Calculated properties

Within LAK + Landauer transport, an interstitial oxygen impurity at the asymmetric Σ75 (3 -4 0)/(2 -11 10) grain boundary with 52.2° misorientation in NiAl (CsCl structure) (site at rank 2 of 141 in descending stability according to a machine-learned interatomic potential, solute atoms per area 0.81 nm⁻²) (remark: the same calculation in r2SCAN missed its lab check on pure metals' clean boundaries; may depend on the cell's size; may not be converged) is found to have a segregation-induced change in GB specific resistance of 0.101 fΩ m², a RA of 0.879 fΩ m², an average electron reflection coefficient, incident from the (3 -4 0) grain of 47.2 %, an average electron reflection coefficient, incident from the (2 -11 10) grain of 47.8 % and a Landauer G/A of 0.5405 ×10¹⁵ S/m².
Within LAK + Landauer transport, Cl at the Σ9 (114)[1-10] symmetric tilt grain boundary in bcc Mo (interstitial impurity, 2.37 impurity atoms per nm²) (remark: the same calculation in r2SCAN missed its lab check on pure metals' clean boundaries; may not be converged) is found to have a segregation-induced change in GB specific resistance of 0.19 fΩ m², a RA of 1.15 fΩ m², a 1 − T̄ (T̄ = mean electron transmission probability) of 57.6 % and a Landauer G/A of 0.5024 ×10¹⁵ S/m².
Within PBEsol + Landauer transport, Ti on the Ni site at the (110) twin boundary in MnP-type NiSi (2.94 at/nm² of solute) (remark: the same calculation in r2SCAN missed its lab check on pure metals' clean boundaries; may not be converged) is found to have a segregation-induced change in GB specific resistance of 0.85 fΩ m², a RA of 2.00 fΩ m², a 1 − T̄ (T̄ = mean electron transmission probability) of 55.2 % and a Landauer G/A of 0.2758 ×10¹⁵ S/m².
Si at the Σ17 (410)[001] symmetric tilt grain boundary in fcc Cu (substitutional solute on the Cu site, 1.26 atoms nm⁻²) was studied in r2SCAN + Landauer transport (remark: this method missed its lab check on pure metals' clean boundaries; may not be converged), where its segregation-induced change in GB specific resistance equals 0.047 fΩ m², its RA equals 0.176 fΩ m², its 1 − T̄ (T̄ = mean electron transmission probability) equals 16.6 % and its Landauer G/A equals 0.9466 ×10¹⁵ S/m².
interstitial S at the asymmetric 70° grain boundary (10 -6 -4 1)/(8 -6 -2 -9) in hcp Ru (site ranked 1 of 76 from the most stable by a learned potential, 0.99 solute atoms per nm²) was studied in LAK + Landauer transport (remark: the same calculation in r2SCAN missed its lab check on pure metals' clean boundaries), where its segregation-induced change in GB specific resistance equals 0.034 fΩ m², its RA equals 0.799 fΩ m², its average electron reflection coefficient, incident from the (10 -6 -4 1) grain equals 53.0 %, its average electron reflection coefficient, incident from the (8 -6 -2 -9) grain equals 58.6 % and its Landauer G/A equals 0.6985 ×10¹⁵ S/m².
Within LDA + Landauer transport, Co in place of Si at the (011) twin boundary in C54-phase TiSi<sub>2</sub> (3.53 solute atoms per nm², axes named a < b < c) (remark: the same calculation in r2SCAN missed its lab check on pure metals' clean boundaries; what a magnetic solute adds depends strongly on the functional; the functionals differ on the solute's moment; may not be converged; its magnetic state is unsure) is found to have a segregation-induced change in GB specific resistance of 1.15 fΩ m², a RA of 1.94 fΩ m², a 1 − T̄ (T̄ = mean electron transmission probability) of 54.2 % and a Landauer G/A of 0.2795 ×10¹⁵ S/m².
Within PBEsol + Landauer transport, O segregated to the Σ3 (111)[1-10] symmetric tilt GB in body-centred cubic W (interstitial impurity, 2.87 impurity atoms per nm²) (remark: the same calculation in r2SCAN missed its lab check on pure metals' clean boundaries; the functionals differ widely on the added resistance; may not be converged) is found to have a segregation-induced change in GB specific resistance of -0.23 fΩ m², a RA of 1.18 fΩ m², a 1 − T̄ (T̄ = mean electron transmission probability) of 52.2 % and a Landauer G/A of 0.4439 ×10¹⁵ S/m².
Within LAK + Landauer transport, interstitial H at the Σ7 (321)[-111] symmetric tilt grain boundary in CsCl-type RuAl (1.0 at/nm² of solute) (remark: the same calculation in r2SCAN missed its lab check on pure metals' clean boundaries; may not be converged) is found to have a segregation-induced change in GB specific resistance of 0.16 fΩ m², a RA of 1.34 fΩ m², a 1 − T̄ (T̄ = mean electron transmission probability) of 64.6 % and a Landauer G/A of 0.4823 ×10¹⁵ S/m².
P at the Σ5 (001) twist grain boundary in fcc Rh (interstitial, 2.77 solute atoms per nm²) was studied in r2SCAN + Landauer transport (remark: this method missed its lab check on pure metals' clean boundaries; the solute changed the boundary's structure; the functionals differ widely on the added resistance; may not be converged), where its segregation-induced change in GB specific resistance equals 0.048 fΩ m², its RA equals 0.446 fΩ m², its 1 − T̄ (T̄ = mean electron transmission probability) equals 51.5 % and its Landauer G/A equals 1.154 ×10¹⁵ S/m².
Within LAK + Landauer transport, S substituting for Al at the Σ11 (113)[1-10] symmetric tilt grain boundary in L12 Al3Sc (1.81 solute atoms per nm²) (remark: the same calculation in r2SCAN missed its lab check on pure metals' clean boundaries; may not be converged) is found to have a segregation-induced change in GB specific resistance of 0.080 fΩ m², a RA of 1.85 fΩ m², a 1 − T̄ (T̄ = mean electron transmission probability) of 51.4 % and a Landauer G/A of 0.2774 ×10¹⁵ S/m².
Within PBEsol + Landauer transport, Cl substituting for Si at the Σ9 (221)[1-10] symmetric tilt grain boundary in fluorite CoSi2 (2.36 solute atoms per nm²) (remark: the same calculation in r2SCAN missed its lab check on pure metals' clean boundaries; may not be converged) is found to have a segregation-induced change in GB specific resistance of -0.18 fΩ m², a RA of 1.71 fΩ m², a 1 − T̄ (T̄ = mean electron transmission probability) of 58.4 % and a Landauer G/A of 0.3409 ×10¹⁵ S/m².
Cl at the Σ11 (113)[1-10] STGB of Ir (fcc) (substitutional solute on the Ir site, 8.16 atoms nm⁻²) was studied in PBEsol + Landauer transport (remark: the same calculation in r2SCAN missed its lab check on pure metals' clean boundaries; the solute changed the boundary's structure; the solute may have parted the grains; may not be converged), where its segregation-induced change in GB specific resistance equals 0.86 fΩ m², its RA equals 1.14 fΩ m², its 1 − T̄ (T̄ = mean electron transmission probability) equals 70.0 % and its Landauer G/A equals 0.6145 ×10¹⁵ S/m².